| Compound | Space group | Method | Volume [Å³ per atom] |
|---|---|---|---|
| NaPSe$_2$ | R3m | r²SCAN | 21.7 |
| Cu$_5$Sn | R32 | r2SCAN+SOC | 13.1 |